DFT results

r2SCAN predicts that Li4SrEuPb2 (space group R-3m) has a volume of 23.2 Å³/atom.